{"compound": "a-SiO2 (4.1 OH/nm²)", "system": "reaction O-H* + MoO2Cl2 → O-MoO2Cl* + HCl at a full inhibitor layer of pinacolborane (bound by HBpin + H* → BC6H12O2* + H2; 2.8 per nm²), less one molecule per cell,, 1.45 nm² cell", "method": "r2SCAN+rVV10", "remark": "one patch of a glass that a learned potential made; the slab has a lower form", "Bader charge of the reacting O atom at the transition state [e]": -1.41, "Bader charge of the reacting H atom at the transition state [e]": 0.50, "Bader charge of the reacting Mo atom at the transition state [e]": 2.59, "Bader charge of the reacting Cl atom at the transition state [e]": -0.54}
{"compound": "a-Al2O3 (7.2 OH/nm²)", "system": "reaction O-H* + MoO2Cl2 → O-MoO2Cl* + HCl at a full inhibitor layer of acetylacetone (enol) (bound by Hacac + OH* → C5H7O2* + H2O; 3.6 per nm²), less one molecule per cell,, 1.11 nm² cell", "method": "r2SCAN+rVV10", "remark": "one patch of a glass that a learned potential made; the slab has a lower form", "Bader charge of the reacting O atom at the transition state [e]": -1.25, "Bader charge of the reacting H atom at the transition state [e]": 0.56, "Bader charge of the reacting Mo atom at the transition state [e]": 2.56, "Bader charge of the reacting Cl atom at the transition state [e]": -0.69}
{"compound": "a-TiO2 (4.1 OH/nm²)", "system": "reaction O-H* + Ti(NMe2)4 → O-Ti(NMe2)3* + HNMe2 (Ti(NMe2)4 = tetrakis(dimethylamido)titanium) at a full inhibitor layer of bis(dimethylamino)dimethylsilane (bound by SiMe2(NMe2)2 + H* → SiC4H12N* + C2H7N; 2.0 per nm²), 1.46 nm² cell", "method": "r2SCAN+rVV10", "remark": "one patch of a glass that a learned potential made", "Bader charge of the reacting O atom at the transition state [e]": -1.23, "Bader charge of the reacting H atom at the transition state [e]": 0.42, "Bader charge of the reacting Ti atom at the transition state [e]": 2.05, "Bader charge of the reacting N atom at the transition state [e]": -1.15}
{"compound": "Cu2O(100) with 5.6 bridging OH per nm² (a model of copper's native oxide)", "system": "reaction C6H6N* + H* → aniline at a full inhibitor layer of aniline (bound by aniline + OH* → C6H6N* + H2O; 4.2 per nm²), 1.43 nm² cell", "method": "r2SCAN+rVV10", "Bader charge of the reacting O atom at the transition state [e]": -1.14, "Bader charge of the reacting H atom at the transition state [e]": 0.55, "Bader charge of the reacting N atom at the transition state [e]": -1.20}
{"compound": "amorphous HfO2 with 6.7 OH per nm²", "system": "reaction O-H* + HfI4 → O-HfI3* + HI at a full inhibitor layer of butanethiol (bound by BuSH + OH* → C4H9S* + H2O; 3.3 per nm²), 1.19 nm² cell", "method": "r2SCAN+rVV10", "remark": "one patch of a glass that a learned potential made", "Bader charge of the reacting O atom at the transition state [e]": -1.25, "Bader charge of the reacting H atom at the transition state [e]": 0.05, "Bader charge of the reacting Hf atom at the transition state [e]": 2.24, "Bader charge of the reacting I atom at the transition state [e]": -0.01}
{"compound": "β-Si3N4(0001) with 6.0 OH and 6.0 NH per nm²", "system": "reaction O-H* + HfCp2Me2 → O-Hf(C5H5)2Me* + CH4 (HfCp2Me2 = bis(cyclopentadienyl)dimethylhafnium), 1.50 nm² cell", "method": "r2SCAN+rVV10", "remark": "the slab has a lower form", "Bader charge of the reacting O atom at the transition state [e]": -1.53, "Bader charge of the reacting H atom at the transition state [e]": 0.44, "Bader charge of the reacting Hf atom at the transition state [e]": 2.17, "Bader charge of the reacting C atom at the transition state [e]": -0.49}
{"compound": "a-Ta2O5 (4.7 OH/nm²)", "system": "reaction O-[C5H13O2Si]* + MoO2Cl2 → O-MoO2Cl* + [C5H13O2Si]Cl at a full inhibitor layer of trimethoxy(propyl)silane (bound by Si(nPr)(OMe)3 + H* → SiC5H13O2* + CH4O; 1.6 per nm²), less one molecule per cell,, 1.27 nm² cell", "method": "r2SCAN+rVV10", "remark": "an unconfirmed saddle; one patch of a glass that a learned potential made; the slab has a lower form", "Bader charge of the reacting O atom at the transition state [e]": -1.16, "Bader charge of the reacting Si atom at the transition state [e]": 3.15, "Bader charge of the reacting Mo atom at the transition state [e]": 2.61, "Bader charge of the reacting Cl atom at the transition state [e]": -0.78}
{"compound": "amorphous Si2N2O with surface coverages of 1.7 nm⁻² for NH2, 3.4 nm⁻² for OH and 3.4 nm⁻² for NH", "system": "reaction Ru(tmm)(CO)3 → Ru(tmm)(CO)2* + CO (Ru(tmm)(CO)3 = tricarbonyl(trimethylenemethane)ruthenium), 1.18 nm² cell", "method": "r2SCAN+rVV10", "remark": "one patch of a glass that a learned potential made; the slab has a lower form", "Bader charge of the reacting O atom at the transition state [e]": -1.45, "Bader charge of the reacting Ru atom at the transition state [e]": 0.90, "Bader charge of the reacting C atom at the transition state [e]": 1.09}
{"compound": "hydroxylated tetragonal SrTiO3(001), SrO-ended, with 3.3 OH that bridge two Sr and 3.3 lattice OH per nm²", "system": "etch step *Sr + *OH + HF(g) + NH3(g) → *Sr-F + H2O(g) + NH3(g) (HF turning OH into H2O, with NH3 as the proton's relay, with its F going to Sr), 1.21 nm² cell", "method": "r2SCAN+rVV10", "remark": "the saddle covers only a later part of the step; the saddle may be that of another motion; the surface is metastable, as it has a lower form", "Bader charge of the reacting O atom at the transition state [e]": -1.33, "Bader charge of the reacting F atom at the transition state [e]": -0.82, "Bader charge of the reacting N atom at the transition state [e]": -1.18}
{"compound": "clean TiN(100) surface", "system": "reaction [C4H7O]* + Ru(tmm)(CO)3 → [C4H7O]Ru(tmm)(CO)2* + CO (Ru(tmm)(CO)3 = tricarbonyl(trimethylenemethane)ruthenium) at a full inhibitor layer of butanal (bound by butanal → C4H7O* + ½ H2; 5.6 per nm²), 1.78 nm² cell", "method": "r2SCAN+rVV10", "remark": "an unconfirmed saddle", "Bader charge of the reacting O atom at the transition state [e]": -1.21, "Bader charge of the reacting Ru atom at the transition state [e]": 0.91, "Bader charge of the reacting C atom at the transition state [e]": 1.16}
{"compound": "amorphous InGaZnO4 with 6.9 OH per nm²", "system": "reaction O-H* + O-SiMe2(NMe2)* → (O)2SiMe2* + HNMe2 (later ligand exchange; following O-H* + SiMe2(NMe2)2 → O-SiMe2(NMe2)* + HNMe2; the grafted Si is bonded to one O of the surface), 1.16 nm² cell", "method": "r2SCAN+rVV10", "remark": "one patch of a glass that a learned potential made; the saddle covers only part of the step", "Bader charge of the reacting O atom at the transition state [e]": -1.35, "Bader charge of the reacting H atom at the transition state [e]": 0.44, "Bader charge of the reacting Si atom at the transition state [e]": 3.04, "Bader charge of the reacting N atom at the transition state [e]": -1.22}
{"compound": "clean Mo(110)", "system": "reaction MoOCl4 → MoCl4* + O*, 1.12 nm² cell", "method": "r2SCAN+rVV10", "remark": "a structure isn't fully relaxed; an unconfirmed saddle", "Bader charge of the reacting O atom at the transition state [e]": -1.11}